{"compound": "a-InGaZnO (In:Ga:Zn = 1:2:1)", "system": "In atom (neighbours O at 2.05, 2.10, 2.13, 2.16, 2.28 and 2.51 Å; nearest metal Ga at 2.81 Å; 4.12 Å from the defect) at interstitial H (charge 0; as unbonded H; nearest metals Zn at 2.3 Å, Ga at 2.5 Å, Zn at 2.7 Å, Ga at 2.7 Å and In at 2.7 Å)", "method": "r²SCAN", "remark": "a learned potential made the glass; this form is never the stable one in HSE06", "Ns↑ − Ns↓ in the atom's PAW sphere [electrons]": 0.005, "np↑ − np↓ within the atomic PAW sphere [electrons]": 0.007, "local d spin magnetization in the PAW sphere [electrons]": 0.002}
{"compound": "InGaZnO₄ in a low-density amorphous state at 5.53 g/cm³", "system": "O atom (neighbours Zn at 2.02 Å (which has 4 O), In at 2.15 Å (6 O), In at 2.24 Å (6 O), In at 2.31 Å (5 O); 3.21 Å from the defect) at an O vacancy (charge +1; the missing O was bonded to 2 In and 1 Zn; nearest metals In at 2.1 Å, In at 2.1 Å, Zn at 2.7 Å, Zn at 3.6 Å and Zn at 3.7 Å)", "method": "r²SCAN", "remark": "a learned potential made the glass; it may ionize in a larger cell; this form is never the stable one in HSE06", "Ns↑ − Ns↓ in the atom's PAW sphere [electrons]": 0.005, "np↑ − np↓ within the atomic PAW sphere [electrons]": 0.033}
{"compound": "a-InGaZnO (In:Ga:Zn = 4:2:3)", "system": "H atom (neighbours In at 2.01 Å (which has 5 O), In at 2.18 Å (5 O); nearest O at 1.86 and 2.15 Å) with the most spin in its sphere at interstitial H (charge 0; as H on metal; nearest metals In at 2.0 Å, In at 2.2 Å, Ga at 2.3 Å, In at 2.5 Å and In at 3.3 Å)", "method": "HSE06 on r2SCAN geometries", "remark": "a learned potential made the glass; this form is never the stable one in HSE06", "Ns↑ − Ns↓ in the atom's PAW sphere [electrons]": 0.248}
{"compound": "a-GaZnO (Ga:Zn = 1:5)", "system": "H atom (neighbours Zn at 1.58 Å (which has 2 O), Ga at 1.85 Å (4 O); nearest O at 2.48 and 2.56 Å) at an O vacancy holding one H (charge 0; as H on metal; the missing O was bonded to 1 Ga and 3 Zn; nearest metals Ga at 1.7 Å, Zn at 2.1 Å, Zn at 2.1 Å, Zn at 2.5 Å and Ga at 3.2 Å)", "method": "r²SCAN", "remark": "a learned potential made the glass; this form is never the stable one in HSE06", "Ns↑ − Ns↓ in the atom's PAW sphere [electrons]": 0.011}
{"compound": "amorphous Ga-Zn oxide (Ga:Zn = 5:1)", "system": "Ga atom (neighbours O at 1.79, 1.83, 1.91 and 1.91 Å; nearest metal Ga at 2.99 Å; 2.95 Å from the defect) at interstitial H (charge 0; as H on metal; nearest metals Zn at 1.9 Å, Ga at 2.2 Å, Ga at 2.8 Å, Ga at 2.9 Å and Ga at 3.0 Å)", "method": "HSE06 on r2SCAN geometries", "remark": "a learned potential made the glass; this form is never the stable one in HSE06", "Ns↑ − Ns↓ in the atom's PAW sphere [electrons]": -0.001, "np↑ − np↓ within the atomic PAW sphere [electrons]": -0.002, "local d spin magnetization in the PAW sphere [electrons]": 0.000}
{"compound": "a-InGaZnO (In:Ga:Zn = 3:2:1)", "system": "In atom (neighbours O at 2.07, 2.13, 2.26 and 2.29 Å; nearest metal Zn at 2.93 Å; 1.61 Å from the defect) with the most spin in its sphere at an O vacancy (charge +1; the missing O was bonded to 3 In and 1 Ga; nearest metals In at 1.6 Å, Ga at 2.0 Å, In at 2.5 Å, In at 2.7 Å and Zn at 3.3 Å)", "method": "HSE06 on r2SCAN geometries", "remark": "a learned potential made the glass; it may ionize in a larger cell; this form is never the stable one in HSE06", "Ns↑ − Ns↓ in the atom's PAW sphere [electrons]": 0.114, "np↑ − np↓ within the atomic PAW sphere [electrons]": 0.025, "local d spin magnetization in the PAW sphere [electrons]": 0.001}
{"compound": "a-InGaZnO (In:Ga:Zn = 2:1:1)", "system": "In atom (neighbours O at 2.14, 2.15, 2.17, 2.17 and 2.45 Å; nearest metal Ga at 3.16 Å; 2.24 Å from the defect) at an O vacancy (charge +1; the missing O was bonded to 3 In and 1 Zn; nearest metals In at 2.1 Å, Zn at 2.2 Å, In at 2.2 Å, In at 2.6 Å and Ga at 3.3 Å)", "method": "r²SCAN", "remark": "a learned potential made the glass; it may ionize in a larger cell; this form is never the stable one in HSE06", "Ns↑ − Ns↓ in the atom's PAW sphere [electrons]": 0.044, "np↑ − np↓ within the atomic PAW sphere [electrons]": 0.021, "local d spin magnetization in the PAW sphere [electrons]": 0.004}
{"compound": "a-InGaZnO (In:Ga:Zn = 2:3:1)", "system": "In atom (neighbours O at 2.07, 2.10, 2.17, 2.19 and 2.44 Å; nearest metal Ga at 3.13 Å; 2.13 Å from the defect) at an O vacancy (charge +1; the missing O was bonded to 1 In and 2 Ga; nearest metals Ga at 1.8 Å, In at 2.1 Å, Ga at 2.6 Å, Ga at 3.4 Å and Ga at 3.7 Å)", "method": "LAK on r2SCAN geometries", "remark": "a learned potential made the glass; this form is never the stable one in HSE06", "Ns↑ − Ns↓ in the atom's PAW sphere [electrons]": 0.052, "np↑ − np↓ within the atomic PAW sphere [electrons]": 0.038, "local d spin magnetization in the PAW sphere [electrons]": 0.007}
{"compound": "a-GaZnO (Ga:Zn = 1:1)", "system": "Ga atom (neighbours O at 1.82, 1.84, 1.84 and 1.88 Å; nearest metal Zn at 3.01 Å; 4.8 Å from the defect) at an O vacancy (charge +1; the missing O was bonded to 2 Ga and 1 Zn; nearest metals Ga at 1.8 Å, Zn at 2.2 Å, Ga at 2.9 Å, Zn at 2.9 Å and Ga at 3.2 Å)", "method": "LAK on r2SCAN geometries", "remark": "a learned potential made the glass; this form is never the stable one in HSE06", "Ns↑ − Ns↓ in the atom's PAW sphere [electrons]": 0.002, "np↑ − np↓ within the atomic PAW sphere [electrons]": 0.003, "local d spin magnetization in the PAW sphere [electrons]": 0.002}
{"compound": "a-InGaZnO (In:Ga:Zn = 1:4:1)", "system": "Ga atom (neighbours O at 1.83, 1.85, 1.85 and 1.86 Å; nearest metal Ga at 3.12 Å; 4.41 Å from the defect) at an O vacancy (charge +1; the missing O was bonded to 1 In and 2 Ga; nearest metals Ga at 1.7 Å, Ga at 2.2 Å, In at 2.5 Å, Ga at 3.1 Å and Ga at 3.4 Å)", "method": "r²SCAN", "remark": "a learned potential made the glass; this form is never the stable one in HSE06", "Ns↑ − Ns↓ in the atom's PAW sphere [electrons]": 0.003, "np↑ − np↓ within the atomic PAW sphere [electrons]": 0.004, "local d spin magnetization in the PAW sphere [electrons]": 0.001}
{"compound": "a-InGaZnO (In:Ga:Zn = 10:1:1)", "system": "In atom (neighbours O at 2.06, 2.12, 2.17, 2.20, 2.35 and 2.43 Å; nearest metal In at 3.25 Å; 5.93 Å from the defect) at an O vacancy holding one H (charge 0; as H on metal; the missing O was bonded to 4 In; nearest metals In at 1.9 Å, In at 2.3 Å, Zn at 2.6 Å, In at 2.8 Å and In at 2.9 Å)", "method": "HSE06 on r2SCAN geometries", "remark": "a learned potential made the glass; it may ionize in a larger cell; this form is never the stable one in HSE06", "Ns↑ − Ns↓ in the atom's PAW sphere [electrons]": 0.004, "np↑ − np↓ within the atomic PAW sphere [electrons]": 0.002, "local d spin magnetization in the PAW sphere [electrons]": 0.001}
{"compound": "a-GaZnO (Ga:Zn = 1:2)", "system": "Zn atom (neighbours O at 1.94, 1.94, 1.99 and 2.14 Å; nearest metal Ga at 2.80 Å; 3.04 Å from the defect) at an O vacancy holding one H (charge 0; as H on metal; the missing O was bonded to 1 Ga and 2 Zn; nearest metals Ga at 1.8 Å, Zn at 1.9 Å, Zn at 2.1 Å, Zn at 3.0 Å and Ga at 3.4 Å)", "method": "HSE06 on r2SCAN geometries", "remark": "a learned potential made the glass; this form is never the stable one in HSE06", "Ns↑ − Ns↓ in the atom's PAW sphere [electrons]": 0.002, "np↑ − np↓ within the atomic PAW sphere [electrons]": 0.003, "local d spin magnetization in the PAW sphere [electrons]": 0.001}
{"compound": "amorphous In-Ga-Zn oxide (In:Ga:Zn = 2:1:2)", "system": "O atom (neighbours Ga at 1.84 Å (which has 3 O), In at 2.17 Å (6 O), Zn at 2.19 Å (5 O), In at 2.34 Å (6 O); 3.02 Å from the defect) at an O vacancy (charge +1; the missing O was bonded to 2 Ga and 1 Zn; nearest metals Ga at 1.7 Å, Zn at 2.0 Å, Ga at 2.3 Å, Zn at 3.0 Å and In at 3.1 Å)", "method": "LAK on r2SCAN geometries", "remark": "a learned potential made the glass; it may ionize in a larger cell; this form is never the stable one in HSE06", "Ns↑ − Ns↓ in the atom's PAW sphere [electrons]": 0.006, "np↑ − np↓ within the atomic PAW sphere [electrons]": 0.056}
{"compound": "amorphous In-Ga-Zn oxide (In:Ga:Zn = 1:3:6)", "system": "O atom (neighbours Ga at 1.78 Å (which has 3 O), Ga at 1.85 Å (4 O), Zn at 2.10 Å (5 O); 3.04 Å from the defect) at an O vacancy (charge +1; the missing O was bonded to 1 Ga and 3 Zn; nearest metals Ga at 1.8 Å, Zn at 1.9 Å, Zn at 2.1 Å, Zn at 2.6 Å and Ga at 3.1 Å)", "method": "LAK on r2SCAN geometries", "remark": "a learned potential made the glass; this form is never the stable one in HSE06", "Ns↑ − Ns↓ in the atom's PAW sphere [electrons]": 0.003, "np↑ − np↓ within the atomic PAW sphere [electrons]": 0.048}
{"compound": "a-InZnO (In:Zn = 1:3)", "system": "O atom (neighbours Zn at 1.96 Å (which has 4 O), Zn at 1.99 Å (5 O), Zn at 2.00 Å (4 O), In at 2.34 Å (6 O); 3.44 Å from the defect) at an O vacancy (charge +1; the missing O was bonded to 2 In and 2 Zn; nearest metals Zn at 1.8 Å, Zn at 2.3 Å, In at 2.4 Å, In at 2.6 Å and Zn at 2.8 Å)", "method": "LAK on r2SCAN geometries", "remark": "a learned potential made the glass; it may ionize in a larger cell; this form is never the stable one in HSE06", "Ns↑ − Ns↓ in the atom's PAW sphere [electrons]": 0.005, "np↑ − np↓ within the atomic PAW sphere [electrons]": 0.043}
{"compound": "a-InGaZnO (In:Ga:Zn = 1:1:2)", "system": "Ga atom (neighbours O at 1.78, 1.83, 1.86 and 1.90 Å; nearest metal Ga at 2.78 Å; 2.56 Å from the defect) at interstitial H (charge 0; as H on metal; nearest metals Zn at 1.7 Å, Zn at 2.0 Å, Ga at 2.6 Å, Ga at 3.3 Å and In at 3.3 Å)", "method": "LAK on r2SCAN geometries", "remark": "a learned potential made the glass; the structure isn't a minimum in HSE06; this form is never the stable one in HSE06", "Ns↑ − Ns↓ in the atom's PAW sphere [electrons]": -0.003, "np↑ − np↓ within the atomic PAW sphere [electrons]": -0.004, "local d spin magnetization in the PAW sphere [electrons]": 0.000}
{"compound": "a-InGaZnO (In:Ga:Zn = 2:1:3)", "system": "O atom (neighbours Ga at 1.86 Å (which has 3 O), Zn at 2.02 Å (5 O), In at 2.39 Å (6 O), In at 2.41 Å (6 O); 2.91 Å from the defect) at an O vacancy (charge +1; the missing O was bonded to 1 In, 1 Ga and 2 Zn; nearest metals Ga at 1.8 Å, Zn at 2.2 Å, Zn at 2.3 Å, In at 2.5 Å and Zn at 3.5 Å)", "method": "r²SCAN", "remark": "a learned potential made the glass; this form is never the stable one in HSE06", "Ns↑ − Ns↓ in the atom's PAW sphere [electrons]": 0.004, "np↑ − np↓ within the atomic PAW sphere [electrons]": 0.055}
{"compound": "amorphous In-Zn oxide (In:Zn = 1:2)", "system": "In atom (neighbours O at 2.09, 2.09, 2.10, 2.15 and 2.33 Å; nearest metal Zn at 3.11 Å; 4.37 Å from the defect) at an O vacancy (charge +1; the missing O was bonded to 4 In; nearest metals In at 1.9 Å, In at 2.0 Å, In at 2.5 Å, Zn at 2.9 Å and In at 3.0 Å)", "method": "r²SCAN", "remark": "a learned potential made the glass; it may ionize in a larger cell; this form is never the stable one in HSE06", "Ns↑ − Ns↓ in the atom's PAW sphere [electrons]": 0.001, "np↑ − np↓ within the atomic PAW sphere [electrons]": 0.000, "local d spin magnetization in the PAW sphere [electrons]": 0.000}
{"compound": "a-InGaO (In:Ga = 1:1)", "system": "H atom (neighbours Ga at 1.58 Å (which has 3 O), In at 2.29 Å (5 O); nearest O at 2.75 and 2.84 Å) at an O vacancy holding one H (charge 0; as H on metal; the missing O was bonded to 2 In and 1 Ga; nearest metals Ga at 1.8 Å, In at 2.3 Å, In at 2.6 Å, In at 3.7 Å and In at 3.7 Å)", "method": "LAK on r2SCAN geometries", "remark": "a learned potential made the glass; it may ionize in a larger cell; this form is never the stable one in HSE06", "Ns↑ − Ns↓ in the atom's PAW sphere [electrons]": 0.004}
{"compound": "a-InGaZnO (In:Ga:Zn = 4:1:1)", "system": "Ga atom (neighbours O at 1.89, 1.91, 1.93 and 2.05 Å; nearest metal Ga at 2.86 Å; 1.9 Å from the defect) with the most spin in its sphere at an O vacancy holding one H (charge 0; as H on metal; the missing O was bonded to 3 In and 1 Zn; nearest metals In at 1.9 Å, Ga at 1.9 Å, In at 2.5 Å, In at 3.0 Å and Zn at 3.0 Å)", "method": "HSE06 on r2SCAN geometries", "remark": "a learned potential made the glass; the structure isn't a minimum in HSE06; it may ionize in a larger cell; this form is never the stable one in HSE06", "Ns↑ − Ns↓ in the atom's PAW sphere [electrons]": 0.060, "np↑ − np↓ within the atomic PAW sphere [electrons]": 0.079, "local d spin magnetization in the PAW sphere [electrons]": 0.011}
{"compound": "a-InGaZnO (In:Ga:Zn = 3:1:2)", "system": "O atom (neighbours Zn at 1.99 Å (which has 4 O), In at 2.03 Å (4 O), In at 2.33 Å (4 O), In at 2.38 Å (6 O); 3.02 Å from the defect) at an O vacancy (charge +1; the missing O was bonded to 3 In; nearest metals In at 2.1 Å, In at 2.3 Å, In at 3.0 Å, Zn at 3.4 Å and Zn at 3.4 Å)", "method": "LAK on r2SCAN geometries", "remark": "a learned potential made the glass; it may ionize in a larger cell; this form is never the stable one in HSE06", "Ns↑ − Ns↓ in the atom's PAW sphere [electrons]": 0.010, "np↑ − np↓ within the atomic PAW sphere [electrons]": 0.092}
{"compound": "a-InGaZnO (In:Ga:Zn = 1:3:2)", "system": "In atom (neighbours O at 2.00, 2.13, 2.17, 2.19 and 2.21 Å; nearest metal Ga at 3.05 Å; 5.24 Å from the defect) at an O vacancy holding one H (charge 0; as H on metal; the missing O was bonded to 1 In and 2 Ga; nearest metals Ga at 1.6 Å, Ga at 1.9 Å, In at 2.5 Å, Zn at 3.3 Å and In at 3.5 Å)", "method": "r²SCAN", "remark": "a learned potential made the glass; it may ionize in a larger cell; this form is never the stable one in HSE06", "Ns↑ − Ns↓ in the atom's PAW sphere [electrons]": 0.003, "np↑ − np↓ within the atomic PAW sphere [electrons]": 0.000, "local d spin magnetization in the PAW sphere [electrons]": 0.001}
{"compound": "a-GaZnO (Ga:Zn = 2:1)", "system": "H atom (neighbours Ga at 1.56 Å (which has 3 O), Zn at 1.95 Å (4 O); nearest O at 2.40 and 2.62 Å) at an O vacancy holding one H (charge 0; as H on metal; the missing O was bonded to 2 Ga and 1 Zn; nearest metals Zn at 1.6 Å, Ga at 1.9 Å, Ga at 2.2 Å, Zn at 3.3 Å and Zn at 3.6 Å)", "method": "LAK on r2SCAN geometries", "remark": "a learned potential made the glass; this form is never the stable one in HSE06", "Ns↑ − Ns↓ in the atom's PAW sphere [electrons]": 0.002}
{"compound": "a-InGaO (In:Ga = 1:2)", "system": "In atom (neighbours O at 2.09, 2.10, 2.16, 2.16 and 2.19 Å; nearest metal Ga at 3.33 Å; 4.75 Å from the defect) at an O vacancy (charge +1; the missing O was bonded to 1 In and 2 Ga; nearest metals Ga at 1.8 Å, Ga at 1.9 Å, In at 2.0 Å, Ga at 3.0 Å and Ga at 3.3 Å)", "method": "r²SCAN", "remark": "a learned potential made the glass; this form is never the stable one in HSE06", "Ns↑ − Ns↓ in the atom's PAW sphere [electrons]": 0.003, "np↑ − np↓ within the atomic PAW sphere [electrons]": 0.001, "local d spin magnetization in the PAW sphere [electrons]": 0.000}
{"compound": "amorphous In-Ga-Zn oxide (In:Ga:Zn = 5:1:6)", "system": "O atom (neighbours Ga at 1.80 Å (which has 3 O), Zn at 2.08 Å (5 O), Zn at 2.13 Å (4 O); 2.07 Å from the defect) at an O vacancy (charge +1; the missing O was bonded to 1 In, 1 Ga and 2 Zn; nearest metals Ga at 1.6 Å, In at 2.1 Å, Zn at 2.2 Å, Zn at 2.9 Å and Zn at 2.9 Å)", "method": "HSE06 on r2SCAN geometries", "remark": "a learned potential made the glass; it may ionize in a larger cell; this form is never the stable one in HSE06", "Ns↑ − Ns↓ in the atom's PAW sphere [electrons]": 0.005, "np↑ − np↓ within the atomic PAW sphere [electrons]": 0.083}
{"compound": "a-InGaZnO (In:Ga:Zn = 1:1:4)", "system": "O atom (neighbours Zn at 1.93 Å (which has 4 O), Zn at 1.93 Å (4 O), Zn at 1.94 Å (3 O); 2.42 Å from the defect) at interstitial H (charge 0; as H on metal; nearest metals Zn at 1.8 Å, Zn at 1.8 Å, Ga at 3.1 Å, In at 3.1 Å and Zn at 3.2 Å)", "method": "LAK on r2SCAN geometries", "remark": "a learned potential made the glass; the structure isn't a minimum in HSE06; this form is never the stable one in HSE06", "Ns↑ − Ns↓ in the atom's PAW sphere [electrons]": 0.006, "np↑ − np↓ within the atomic PAW sphere [electrons]": 0.153}
{"compound": "a-InGaZnO (In:Ga:Zn = 5:1:3)", "system": "Zn atom (neighbours O at 1.89, 2.03 and 2.24 Å; nearest metal Zn at 2.93 Å; 1.79 Å from the defect) with the most spin in its sphere at an O vacancy (charge +1; the missing O was bonded to 3 In and 1 Zn; nearest metals Zn at 1.8 Å, In at 2.2 Å, In at 2.3 Å, In at 2.5 Å and In at 3.6 Å)", "method": "HSE06 on r2SCAN geometries", "remark": "a learned potential made the glass; it may ionize in a larger cell; this form is never the stable one in HSE06", "Ns↑ − Ns↓ in the atom's PAW sphere [electrons]": 0.088, "np↑ − np↓ within the atomic PAW sphere [electrons]": 0.050, "local d spin magnetization in the PAW sphere [electrons]": -0.001}
{"compound": "non-crystalline Ga₂O₃", "system": "Ga atom (neighbours O at 1.79, 1.84, 1.87 and 1.87 Å; nearest metal Ga at 2.75 Å; 2.57 Å from the defect) at interstitial H (charge 0; as unbonded H; nearest metals Ga at 2.6 Å, Ga at 2.9 Å, Ga at 2.9 Å, Ga at 2.9 Å and Ga at 3.0 Å)", "method": "r²SCAN", "remark": "a learned potential made the glass; the structure isn't a minimum in HSE06; this form is never the stable one in HSE06", "Ns↑ − Ns↓ in the atom's PAW sphere [electrons]": -0.002, "np↑ − np↓ within the atomic PAW sphere [electrons]": -0.003, "local d spin magnetization in the PAW sphere [electrons]": 0.002}